Relaxed structures from a DFT study of an O vacancy holding one H in amorphous In-Hf-Zn oxide (In:Hf:Zn = 3:1:2)

They can include metastable forms and reference structures, such as a clean host or a free molecule. Learned potentials proposed many of the starting structures, and made any amorphous part.

A periodic cell (HHf10In30O84Zn20, charge -1), relaxed in HSE06:
145
Lattice="12.2085 0 0 0 12.2085 0 0 0 12.2085" pbc="T T T"
O 10.339 1.211 0.062
Zn 5.194 8.305 0.118
O 5.614 6.348 0.169
O 5.545 11.67 0.256
O 0.004 11.159 0.39
O 7.095 1.899 0.502
Zn 9.055 5.532 0.539
O 6.983 9.166 0.631
O 0.465 8.248 0.728
O 3.5 1.184 0.967
Zn 3.798 3.033 1.023
O 1.243 5.597 1.113
O 3.049 10.93 1.062
Zn 7.397 12.143 1.07
Zn 0.753 3.592 1.189
H 8.896 11.735 1.221
O 5.411 3.857 1.519
O 9.617 8.897 1.465
In 2.403 9.028 1.538
O 0.457 1.187 1.709
O 7.898 4.606 1.817
In 11.309 9.948 1.931
Hf 10.591 1.077 2.125
Hf 6.043 5.705 2.069
O 4.618 8.803 2.123
Zn 1.637 11.956 2.135
Hf 4.631 12.003 2.06
O 11.328 3.279 2.242
O 10.216 6.057 2.201
In 12.188 6.829 2.389
Hf 6.921 2.845 2.529
O 2.318 3.368 2.545
O 8.886 2.053 2.634
O 7.215 7.244 2.641
Hf 6.585 9.277 2.708
O 6.399 11.264 2.725
Zn 2.428 5.38 2.805
Zn 9.756 4.265 2.896
O 0.985 10.269 2.858
O 5.363 1.513 2.992
O 10.387 11.491 3.041
O 4.238 5.903 3.159
O 2.032 7.789 3.236
In 9.238 7.599 3.257
O 3.183 12.196 3.483
Zn 3.277 2.016 3.607
O 11.273 8.339 3.583
O 6.334 4.566 3.845
O 0.67 5.342 3.77
In 0.4 3.069 3.941
In 3.987 7.802 4.02
O 8.267 9.346 3.964
O 11.143 1.504 4.214
O 7.251 2.433 4.625
O 5.667 8.894 4.562
In 0.767 9.289 4.674
O 9.471 4.005 4.806
In 9.196 1.844 4.917
Zn 4.575 4.519 4.899
In 9.53 10.673 4.89
O 1.613 1.472 5.009
In 5.82 1.182 5.234
O 4.134 2.558 5.292
O 8.424 6.743 5.383
Zn 12.132 0.457 5.492
In 7.565 4.801 5.533
O 2.561 10.033 5.621
O 11.522 10.747 5.607
In 2.898 12.049 5.55
O 8.424 0.043 5.722
Zn 7.207 8.34 5.664
In 0.835 5.739 5.809
O 0.355 3.604 5.933
O 2.822 4.911 5.908
O 3.884 7.388 6.029
O 4.923 11.707 6.016
O 0.633 7.835 6.099
Zn 10.586 3.866 6.44
O 5.526 5.159 6.534
O 9.083 9.096 6.552
In 2.374 2.917 6.732
In 4.253 9.364 6.797
O 11.177 5.632 6.874
O 10.041 1.994 6.951
In 9.726 7.098 7.107
O 6.224 1.682 7.348
O 0.315 0.388 7.427
O 7.896 3.853 7.376
O 6.245 8.844 7.413
O 2.938 0.915 7.5
Hf 3.689 6.084 7.55
Zn 11.28 10.904 7.6
In 8.27 0.93 7.809
In 5.845 3.661 7.973
O 1.566 6.085 7.96
In 4.965 0.159 8.114
Hf 0.861 8.108 8.085
In 8.088 9.916 8.135
O 3.752 3.917 8.33
O 3.067 8.124 8.267
O 0.713 10.137 8.355
O 3.552 10.783 8.406
O 9.606 11.419 8.384
In 11.492 1.889 8.511
O 1.089 3.138 8.509
O 11.133 7.909 8.533
O 6.879 11.541 8.521
Zn 0.071 4.973 8.6
O 8.926 6.17 8.81
Hf 1.771 11.89 8.764
O 10.775 3.751 9.092
O 5.078 6.392 9.118
In 8.657 4.148 9.324
Zn 6.186 7.966 9.256
O 8.758 1.759 9.724
O 11.677 0.333 9.946
O 7.8 8.894 9.921
O 6.519 3.835 10.001
Zn 10.326 6.852 10
In 2.446 3.258 10.085
In 3.238 9.098 10.079
O 5.108 0.607 10.179
O 1.127 8.166 10.2
O 2.116 1.073 10.332
In 9.599 11.943 10.548
O 11.999 5.829 10.594
O 5.221 9.335 10.556
O 2.078 10.765 10.603
O 2.723 5.371 10.699
In 6.62 11.067 10.692
In 4.918 5.184 10.814
Zn 11.268 4.033 11.025
O 10.3 9.9 10.985
Zn 5.892 2.212 11.117
In 0.158 9.759 11.116
O 4.164 3.247 11.306
O 9.385 4.109 11.441
O 0.663 3.063 11.547
Hf 1.463 6.604 11.541
In 3.556 12.161 11.486
O 9.245 7.03 11.609
In 0.284 0.945 11.771
Zn 8.76 2.299 11.766
Hf 8.748 8.879 11.858
O 3.09 7.976 11.979

A periodic cell (HHf10In30O84Zn20, charge +1), relaxed in r2SCAN:
145
Lattice="12.2085 0 0 0 12.2085 0 0 0 12.2085" pbc="T T T"
O 5.383 11.51 0
O 10.257 1.264 0.209
O 5.623 6.323 0.163
Zn 5.073 8.22 0.152
O 11.934 11.223 0.312
O 6.915 9.097 0.408
O 7.096 1.839 0.522
Zn 9.101 5.535 0.635
Zn 7.471 12.093 0.602
O 0.393 8.346 0.735
O 3.849 1.215 1.02
O 2.906 11.099 1.008
Zn 3.751 3.112 1.093
O 1.275 5.634 1.121
Zn 0.753 3.686 1.199
O 5.478 3.783 1.542
O 9.444 9.005 1.506
In 2.334 9.186 1.527
O 0.546 1.246 1.709
O 7.978 4.549 1.889
In 11.238 9.991 1.931
Hf 6.072 5.678 2.049
Hf 4.748 11.828 1.97
O 4.658 9.299 2.074
Hf 10.702 1.168 2.213
O 10.271 6.092 2.235
O 11.383 3.327 2.313
O 6.76 11.291 2.259
Zn 1.708 12.077 2.287
In 0.044 6.886 2.424
O 7.263 7.261 2.503
Hf 6.936 2.792 2.612
O 2.421 3.371 2.604
Hf 6.737 9.305 2.554
O 8.906 2.03 2.681
Zn 2.532 5.402 2.83
O 4.264 6.165 2.895
O 0.9 10.418 2.871
O 10.209 11.565 2.94
Zn 9.809 4.313 2.967
O 5.559 1.297 3.102
O 2.035 7.955 3.24
In 9.249 7.574 3.337
O 3.339 12.14 3.462
Zn 3.525 1.963 3.55
O 11.26 8.413 3.563
O 0.776 5.377 3.764
O 6.245 4.588 3.86
In 0.533 3.065 3.963
In 4.025 7.966 3.959
O 8.274 9.354 3.982
O 11.204 1.511 4.272
O 5.765 8.972 4.405
O 7.28 2.552 4.739
In 0.785 9.358 4.67
In 9.235 1.886 4.924
O 9.511 4.049 4.86
In 9.527 10.713 4.862
O 1.667 1.442 4.99
Zn 4.628 4.349 4.972
In 6.022 1.029 5.286
O 4.226 2.392 5.34
O 8.428 6.765 5.348
Zn 0.005 0.467 5.542
In 3.027 12.084 5.54
In 7.557 4.783 5.567
Zn 7.21 8.388 5.603
O 2.597 10.064 5.627
O 11.502 10.811 5.612
O 8.303 0.071 5.686
O 2.897 4.865 5.835
In 0.856 5.731 5.814
O 0.38 3.599 5.958
O 4.008 7.412 5.967
O 0.613 7.849 6.051
O 5.015 11.605 6.149
Zn 10.594 3.874 6.503
O 9.135 9.17 6.54
O 5.562 5.089 6.55
In 2.407 2.891 6.748
In 4.286 9.401 6.826
O 11.181 5.641 6.918
O 10.046 1.97 6.977
In 9.757 7.162 7.061
O 6.341 1.622 7.402
O 6.315 8.845 7.376
O 0.313 0.406 7.488
O 2.958 0.888 7.514
O 7.931 3.883 7.469
Hf 3.732 6.091 7.468
Zn 11.247 10.919 7.623
In 8.341 0.914 7.779
O 1.602 6.078 7.877
In 5.859 3.611 8.036
Hf 0.898 8.124 8.024
In 8.079 9.95 8.116
In 4.999 0.19 8.228
O 3.085 8.125 8.207
O 3.749 3.868 8.319
O 0.732 10.151 8.285
O 9.574 11.455 8.448
In 11.536 1.939 8.533
O 1.06 3.211 8.525
O 11.171 7.941 8.497
O 3.6 10.778 8.515
Zn 0.065 5.019 8.615
O 8.844 6.392 8.818
Hf 1.797 11.867 8.754
O 6.85 11.497 8.852
O 5.133 6.302 9.004
O 10.669 3.765 9.106
Zn 6.279 7.82 9.142
In 8.59 4.397 9.391
O 8.502 1.63 9.871
O 7.772 8.945 9.94
O 11.489 0.443 10.02
Zn 10.389 6.937 9.963
O 4.907 1 10.14
H 7.593 1.353 10.069
In 2.442 3.287 10.081
O 6.514 3.875 10.082
In 3.174 9.097 10.063
O 1.143 8.167 10.17
O 1.989 1.103 10.331
O 5.158 8.966 10.457
O 2.711 5.471 10.604
O 12.004 5.844 10.551
O 2.007 10.779 10.609
In 4.884 5.242 10.783
In 6.489 10.557 10.757
In 9.639 11.863 10.783
O 10.286 9.747 10.875
Zn 11.254 4.065 11.012
In 0.145 9.75 11.134
Zn 5.769 2.325 11.295
O 4.06 3.379 11.416
In 3.504 0.084 11.463
O 9.369 4.157 11.454
Hf 1.465 6.621 11.534
O 0.636 3.118 11.572
O 9.35 6.945 11.617
In 0.259 0.983 11.789
Hf 8.796 8.761 11.85
Zn 8.775 2.461 12.038
O 3.042 8.014 12.067

A periodic cell (HHf10In30O84Zn20, charge +1), relaxed in HSE06:
145
Lattice="12.2085 0 0 0 12.2085 0 0 0 12.2085" pbc="T T T"
O 5.398 11.532 0.007
O 10.25 1.237 0.232
O 5.595 6.299 0.183
Zn 5.082 8.204 0.165
O 12.023 11.205 0.323
O 6.947 9.125 0.414
O 7.092 1.845 0.515
Zn 9.105 5.541 0.611
Zn 7.454 12.096 0.627
O 0.415 8.328 0.74
O 3.797 1.217 0.99
O 2.956 11.055 1.033
Zn 3.767 3.111 1.092
O 1.261 5.635 1.124
Zn 0.76 3.663 1.207
O 9.501 8.999 1.489
In 2.359 9.147 1.53
O 5.473 3.787 1.574
O 0.54 1.229 1.702
O 7.972 4.551 1.862
In 11.265 9.997 1.932
Hf 4.737 11.902 1.969
Hf 6.087 5.668 2.063
O 4.672 9.115 2.052
Hf 10.712 1.175 2.228
O 10.262 6.091 2.236
O 11.392 3.323 2.334
O 6.708 11.29 2.284
Zn 1.705 12.041 2.251
In 0.03 6.88 2.419
O 7.274 7.264 2.499
Hf 6.945 2.796 2.616
O 2.395 3.374 2.591
Hf 6.717 9.295 2.558
O 8.914 2.039 2.685
Zn 2.502 5.411 2.823
O 0.92 10.384 2.873
O 10.238 11.562 2.943
Zn 9.802 4.312 2.968
O 4.28 6.062 3.008
O 5.523 1.341 3.09
O 2.07 7.931 3.238
In 9.256 7.591 3.316
O 3.328 12.158 3.464
Zn 3.452 1.978 3.581
O 11.274 8.401 3.557
O 0.754 5.387 3.776
O 6.316 4.585 3.869
In 0.515 3.08 3.985
In 4.051 7.915 3.962
O 8.29 9.361 3.959
O 11.202 1.517 4.288
O 5.763 8.965 4.405
O 7.283 2.512 4.728
In 0.795 9.349 4.669
In 9.233 1.879 4.931
O 9.499 4.035 4.862
Zn 4.631 4.424 4.945
In 9.534 10.712 4.858
O 1.67 1.453 4.993
In 5.952 1.102 5.291
O 4.211 2.462 5.328
O 8.441 6.77 5.348
In 3.016 12.084 5.54
Zn -0.001 0.468 5.554
In 7.573 4.805 5.575
Zn 7.219 8.404 5.604
O 11.501 10.8 5.613
O 8.366 0.064 5.702
O 2.578 10.085 5.652
In 0.858 5.745 5.817
O 2.884 4.89 5.855
O 0.394 3.612 5.967
O 3.997 7.428 5.978
O 0.636 7.858 6.052
O 5.007 11.658 6.126
Zn 10.596 3.884 6.496
O 9.092 9.162 6.542
O 5.559 5.108 6.55
In 2.42 2.912 6.755
In 4.261 9.399 6.832
O 11.185 5.655 6.902
O 10.046 1.981 6.987
In 9.757 7.166 7.057
O 6.345 1.631 7.407
O 6.287 8.866 7.379
O 0.314 0.403 7.502
O 2.959 0.897 7.5
O 7.917 3.908 7.462
Hf 3.726 6.093 7.473
Zn 11.251 10.919 7.627
In 8.348 0.905 7.759
O 1.596 6.094 7.884
In 5.859 3.625 8.022
Hf 0.894 8.13 8.028
In 8.061 9.954 8.117
In 5.007 0.19 8.218
O 3.08 8.13 8.22
O 3.754 3.868 8.32
O 0.733 10.158 8.314
O 9.562 11.443 8.444
In 11.54 1.942 8.53
O 1.069 3.203 8.534
O 11.164 7.958 8.474
O 3.613 10.78 8.49
Zn 0.071 5.015 8.604
Hf 1.82 11.866 8.748
O 8.867 6.376 8.801
O 6.839 11.493 8.857
O 5.114 6.311 9.023
O 10.67 3.763 9.088
Zn 6.248 7.847 9.141
In 8.594 4.397 9.376
O 8.49 1.606 9.847
Zn 10.392 6.939 9.95
O 7.772 8.961 9.94
O 11.447 0.478 10.03
H 7.592 1.306 10.042
O 4.885 0.977 10.13
In 2.441 3.275 10.089
O 6.511 3.885 10.057
In 3.177 9.08 10.069
O 1.133 8.168 10.172
O 1.977 1.086 10.337
O 12.001 5.845 10.54
O 5.153 8.98 10.482
O 2.699 5.448 10.622
O 2.05 10.77 10.603
In 9.617 11.857 10.744
In 4.875 5.239 10.784
In 6.487 10.56 10.763
O 10.314 9.771 10.884
Zn 11.256 4.065 10.989
In 0.168 9.747 11.14
Zn 5.77 2.319 11.258
O 4.067 3.379 11.405
O 9.366 4.148 11.436
In 3.503 0.059 11.457
Hf 1.456 6.617 11.535
O 0.625 3.105 11.578
O 9.343 6.965 11.603
In 0.234 0.981 11.786
Hf 8.816 8.787 11.847
Zn 8.785 2.449 12.036
O 3.028 8 12.043

A periodic cell (HHf10In30O84Zn20, charge +1), relaxed in r2SCAN:
145
Lattice="12.2085 0 0 0 12.2085 0 0 0 12.2085" pbc="T T T"
Zn 4.979 8.272 0.036
O 4.997 11.027 0.005
O 11.358 10.974 0.014
O 5.445 6.364 0.198
O 9.647 0.815 0.413
O 6.858 8.944 0.516
O 7.157 2.024 0.574
Zn 9.075 5.225 0.675
O 0.38 8.301 0.656
O 4.209 1.232 0.808
O 2.494 11.425 0.906
Zn 3.728 3.07 0.987
O 1.268 5.615 1.054
Zn 0.625 3.664 1.153
O 9.453 8.644 1.305
Zn 7.911 0.334 1.357
In 2.231 9.396 1.445
O 0.336 1.036 1.576
O 5.382 3.825 1.589
In 11.044 9.876 1.841
Hf 4.699 11.851 1.882
O 7.937 4.602 2.093
Hf 5.914 5.73 2.07
O 10.291 6.014 2.13
Hf 10.603 1.102 2.207
O 4.47 9.452 2.195
O 6.711 11.286 2.16
O 11.336 3.219 2.347
In 0.068 6.863 2.38
O 2.412 3.225 2.522
Hf 6.898 2.896 2.635
O 7.079 7.293 2.617
Hf 6.573 9.307 2.606
Zn 2.506 5.276 2.729
Zn 1.551 12.169 2.697
O 8.713 1.808 2.768
O 0.698 10.427 2.755
O 4.124 6.249 2.856
O 10.085 11.464 2.877
O 5.591 1.294 3.143
Zn 9.946 4.398 3.131
O 1.896 8.032 3.091
In 9.164 7.517 3.179
O 3.423 12.114 3.422
Zn 3.639 1.95 3.481
O 11.168 8.34 3.506
O 0.766 5.282 3.688
O 8.229 9.381 3.841
O 6.102 4.646 3.885
In 3.827 8.059 3.916
In 0.522 2.882 3.966
O 11.046 1.42 4.278
O 5.667 9.034 4.523
O 1.395 0.94 4.561
In 0.7 9.333 4.552
O 7.216 2.671 4.809
In 9.449 10.736 4.83
O 9.497 4.101 4.947
In 9.172 1.963 4.997
Zn 4.605 4.222 5.008
O 8.487 6.798 5.222
In 6.051 1.022 5.304
O 4.098 2.259 5.353
O 2.703 9.947 5.352
In 7.509 4.871 5.512
Zn 7.297 8.416 5.548
In 2.947 12.036 5.502
O 11.444 10.701 5.577
O 8.233 0.087 5.689
Zn 12.023 0.424 5.652
In 0.918 5.597 5.742
O 0.664 3.432 5.907
O 2.973 4.839 5.856
O 4.041 7.347 5.88
O 0.806 7.747 5.873
O 4.936 11.604 6.228
O 9.082 9.206 6.439
In 4.528 9.385 6.501
O 5.588 5.021 6.56
O 11.276 5.604 6.83
In 9.974 7.256 6.783
In 2.461 2.926 6.912
O 9.894 2.035 7.027
Zn 10.025 4.076 6.973
O 6.411 8.838 7.345
O 2.801 0.854 7.449
O 6.374 1.7 7.393
Hf 3.845 6.064 7.382
O 0.09 0.554 7.527
O 8.068 4.283 7.559
Zn 11.254 10.409 7.56
O 1.756 6.153 7.824
Hf 1.244 8.233 7.784
In 8.391 0.816 7.865
O 1.059 10.281 7.937
O 11.379 8.355 8.042
In 6.025 3.667 8.112
O 3.318 8.45 8.093
In 4.882 0.354 8.18
In 8.186 9.75 8.242
O 3.841 3.81 8.368
Zn 0.17 5.056 8.544
O 9.723 11.174 8.545
O 6.917 11.525 8.545
O 1.019 3.233 8.608
In 11.282 1.982 8.718
O 9.169 6.688 8.652
Hf 1.481 12.039 8.847
O 10.633 3.986 9.028
O 5.152 6.296 8.97
Zn 6.021 7.987 9.13
O 3.544 11.29 9.193
H 6.853 11.97 9.421
In 8.622 4.912 9.64
Zn 10.742 7.234 9.617
O 9.131 1.415 9.791
O 1.26 8.124 9.937
O 7.656 8.835 9.997
O 11.851 0.434 10.099
O 5.506 0.968 10.111
O 6.664 4.015 10.122
In 3.151 9.361 10.055
In 2.39 3.338 10.183
O 5.144 9.091 10.447
O 2.21 1.161 10.453
O 12.032 5.982 10.468
O 2.762 5.496 10.632
O 1.503 10.759 10.613
O 10.288 8.751 10.748
In 9.851 11.798 10.745
In 4.914 5.266 10.763
Zn 11.373 4.135 10.941
In 12.185 9.426 11.062
In 3.868 0.165 11.175
Zn 5.932 2.418 11.331
O 4.162 3.369 11.335
In 6.787 10.6 11.287
O 8.468 6.336 11.44
O 9.553 3.965 11.503
Hf 1.521 6.679 11.495
Zn 8.73 2.253 11.569
O 0.697 3.187 11.552
Hf 8.6 8.225 11.738
In 0.803 0.265 11.915
O 2.964 8.194 12.02

A periodic cell (HHf10In30O84Zn20, charge +1), relaxed in HSE06:
145
Lattice="12.2085 0 0 0 12.2085 0 0 0 12.2085" pbc="T T T"
O 5.337 6.269 0.216
O 9.625 0.804 0.439
O 6.827 8.88 0.497
O 7.101 2.038 0.576
O 0.39 8.286 0.606
Zn 9.075 5.184 0.741
O 4.15 1.217 0.831
Zn 3.683 3.059 0.933
O 2.478 11.376 0.898
O 1.239 5.651 1.066
Zn 0.675 3.643 1.172
O 9.438 8.631 1.299
Zn 7.881 0.376 1.411
In 2.225 9.372 1.429
O 0.31 0.968 1.564
O 7.576 4.591 1.743
In 10.983 9.923 1.84
Hf 4.703 11.816 1.864
O 5.059 3.711 2.061
Hf 5.846 5.7 2.093
O 6.715 11.225 2.086
Hf 10.592 1.129 2.23
O 10.23 5.976 2.199
O 4.455 9.496 2.215
In 0.027 6.957 2.314
O 11.45 3.174 2.419
O 2.296 3.231 2.544
O 7.016 7.269 2.626
Hf 6.541 9.278 2.601
Hf 6.903 2.93 2.679
O 0.66 10.393 2.729
Zn 1.571 12.111 2.667
O 8.716 1.853 2.765
Zn 2.394 5.286 2.758
O 10.04 11.483 2.885
O 4.048 6.204 2.978
O 5.731 1.193 3.142
O 1.886 8.043 3.071
In 9.127 7.519 3.173
O 3.435 0.033 3.375
Zn 3.853 2.065 3.353
Zn 10.649 4.602 3.499
O 11.131 8.368 3.471
O 0.527 5.391 3.7
O 8.207 9.37 3.846
O 6.263 4.748 3.937
In 3.797 8.061 3.937
In 0.661 2.652 3.958
O 11.037 1.38 4.301
O 5.651 9.019 4.518
In 0.685 9.339 4.535
O 1.336 0.749 4.592
O 7.25 2.697 4.824
In 9.415 10.736 4.829
In 9.198 2.003 5.001
O 9.577 4.122 4.988
Zn 4.67 4.294 4.965
O 8.531 6.82 5.239
In 6.097 1.026 5.293
O 4.146 2.308 5.277
O 2.728 9.966 5.293
In 3.003 12.054 5.442
In 7.583 4.904 5.55
Zn 7.295 8.423 5.555
O 11.395 10.653 5.581
O 8.246 0.109 5.681
Zn 11.973 0.349 5.697
In 0.936 5.602 5.733
O 0.761 3.424 5.812
O 2.995 4.864 5.817
O 4.03 7.378 5.904
O 0.829 7.77 5.861
O 4.955 11.619 6.21
O 9.072 9.21 6.471
In 4.521 9.405 6.484
O 5.616 5.044 6.57
O 11.315 5.604 6.84
In 9.989 7.254 6.802
In 2.509 2.939 6.887
O 9.891 2.024 7.044
Zn 10.044 4.077 7.019
O 6.395 8.871 7.332
O 2.825 0.864 7.409
O 6.383 1.698 7.378
Hf 3.861 6.049 7.354
O 0.103 0.59 7.547
O 8.08 4.282 7.567
Zn 11.214 10.352 7.567
O 1.784 6.174 7.801
Hf 1.266 8.249 7.776
In 8.394 0.817 7.872
O 1.024 10.296 7.933
O 11.39 8.334 8.036
In 6.045 3.659 8.077
O 3.306 8.547 8.09
In 4.878 0.36 8.154
O 3.867 3.809 8.348
In 8.162 9.769 8.252
Zn 0.201 5.059 8.543
O 6.914 11.542 8.541
O 1.049 3.245 8.58
O 9.201 6.631 8.646
O 9.709 11.169 8.563
In 11.281 1.973 8.734
Hf 1.486 12.047 8.835
O 10.644 3.958 9.043
O 5.118 6.329 8.966
Zn 5.998 8.013 9.099
O 3.539 11.326 9.199
H 6.847 11.963 9.421
Zn 10.747 7.219 9.618
In 8.636 4.9 9.674
O 9.1 1.403 9.81
O 1.271 8.129 9.933
O 7.655 8.796 9.974
O 11.836 0.445 10.117
O 5.487 1.005 10.064
O 6.66 4.035 10.083
In 3.149 9.397 10.059
In 2.382 3.333 10.174
O 12.052 5.974 10.445
O 5.132 9.092 10.443
O 2.195 1.164 10.464
O 2.752 5.469 10.627
O 1.482 10.758 10.594
In 4.892 5.258 10.707
O 10.293 8.73 10.742
In 9.828 11.809 10.756
Zn 11.382 4.142 10.95
In 12.176 9.419 11.041
In 3.887 0.221 11.156
Zn 5.968 2.433 11.267
O 4.181 3.372 11.327
In 6.784 10.566 11.318
O 8.527 6.322 11.445
O 9.569 3.952 11.527
Hf 1.526 6.677 11.481
Zn 8.729 2.252 11.616
O 0.725 3.228 11.559
Hf 8.602 8.207 11.718
In 0.797 0.217 11.912
O 2.968 8.191 12.008
Zn 4.979 8.194 12.189
O 11.328 10.947 12.199
O 4.992 11.067 12.172

A periodic cell (HHf10In30O84Zn20, charge +1), relaxed in r2SCAN:
145
Lattice="12.2085 0 0 0 12.2085 0 0 0 12.2085" pbc="T T T"
Zn 5.065 8.272 0.089
O 5.129 11.159 0.233
O 5.261 6.302 0.265
O 9.548 0.845 0.404
O 6.883 8.999 0.547
O 0.461 8.229 0.561
O 2.17 11.226 0.57
Zn 8.93 5.273 0.699
O 3.575 1.185 1.021
Zn 3.675 3.056 1.024
O 6.44 1.66 1.147
O 1.201 5.617 1.05
Zn 0.684 3.66 1.159
O 9.569 8.674 1.32
In 2.315 9.29 1.4
Zn 7.976 0.387 1.515
O 7.383 4.467 1.527
O 0.31 0.92 1.615
In 11.088 10.016 1.882
Hf 5.056 0.152 1.955
Hf 5.877 5.743 2.086
O 4.477 8.956 2.059
Hf 10.599 1.189 2.193
O 10.137 5.949 2.168
O 4.928 3.746 2.294
In 12.151 6.949 2.253
O 11.431 3.18 2.379
O 6.835 11.294 2.368
Zn 1.845 12.074 2.46
O 2.251 3.373 2.626
O 7.064 7.271 2.594
Hf 6.502 9.325 2.56
O 0.797 10.36 2.711
O 8.716 1.946 2.81
Hf 6.879 2.952 2.841
Zn 2.308 5.423 2.791
O 10.007 11.533 2.852
O 1.867 7.894 3.016
O 4.068 6.143 3.151
In 9.135 7.524 3.202
O 3.683 11.679 3.214
O 5.616 1.398 3.516
Zn 10.66 4.599 3.501
O 11.148 8.381 3.468
Zn 3.926 2.771 3.717
O 0.409 5.409 3.703
O 8.215 9.338 3.823
In 0.691 2.578 3.919
O 6.412 4.85 3.935
In 3.76 8.137 3.949
O 11.085 1.342 4.274
O 1.472 0.645 4.394
O 5.665 9.038 4.548
In 0.728 9.273 4.513
In 9.391 10.736 4.807
Zn 4.678 5.295 4.873
In 9.253 1.996 5.034
O 7.282 2.74 4.994
O 9.624 4.124 5.015
O 2.82 9.832 5.232
O 8.537 6.818 5.26
In 3.199 12.043 5.255
O 3.938 1.984 5.422
Zn 12.127 0.235 5.542
In 6.14 1.033 5.509
Zn 7.324 8.436 5.528
O 11.418 10.59 5.483
In 7.626 4.889 5.625
O 8.241 0.108 5.712
In 0.885 5.499 5.741
O 0.75 3.33 5.812
O 2.992 4.802 5.815
O 0.887 7.675 5.833
O 4.149 7.213 5.863
O 5.016 11.527 6.288
O 9.035 9.234 6.455
In 4.569 9.358 6.474
O 5.635 5.073 6.608
In 9.958 7.285 6.812
In 2.547 2.833 6.884
O 11.268 5.611 6.899
O 9.837 2.028 7.063
Zn 10.033 4.058 7.08
O 0.123 0.456 7.424
Hf 3.783 5.98 7.447
O 6.464 8.77 7.407
O 2.893 0.767 7.518
Zn 11.318 10.387 7.471
O 6.379 1.677 7.57
O 8.112 4.402 7.674
Hf 1.234 8.178 7.746
O 1.147 10.198 7.72
O 1.739 6.074 7.831
In 8.383 0.7 7.939
O 11.406 8.319 8.014
In 6.047 3.695 8.125
O 3.404 8.299 8.073
In 4.927 0.227 8.284
In 8.199 9.752 8.32
O 3.85 3.801 8.378
O 9.813 11.105 8.468
In 11.348 1.923 8.614
O 1.061 3.163 8.578
Zn 0.192 4.985 8.58
O 9.031 6.966 8.722
O 6.931 11.421 8.65
Hf 1.55 11.938 8.746
Zn 5.738 7.934 8.94
O 10.671 3.954 9.055
O 5.047 6.221 9.052
O 3.602 11.104 9.205
Zn 10.772 7.204 9.627
O 9.421 1.32 9.693
In 8.545 5.105 9.729
O 1.259 8.01 9.876
O 11.932 0.351 9.984
In 3.162 9.238 10.017
O 6.651 4.082 10.125
In 2.426 3.205 10.187
O 5.297 0.687 10.336
O 2.208 1.085 10.389
O 5.332 9.078 10.406
O 1.489 10.634 10.384
O 12.018 5.912 10.488
In 9.981 11.699 10.604
O 2.724 5.306 10.703
O 10.361 8.702 10.738
O 8.288 10.246 10.695
In 4.899 5.165 10.821
In 6.331 10.974 10.755
Zn 11.344 4.054 10.954
H 7.441 1.48 11.051
In 0.025 9.414 11.059
Zn 8.801 2.261 11.338
Zn 6.02 2.238 11.397
O 4.271 3.241 11.416
In 3.596 12.176 11.43
O 9.487 4.029 11.496
O 8.409 6.54 11.46
Hf 1.515 6.622 11.453
O 0.642 3.016 11.583
In 0.67 0.408 11.847
Hf 8.635 8.468 11.845
O 3.03 8.142 11.872
O 11.307 10.98 12.164
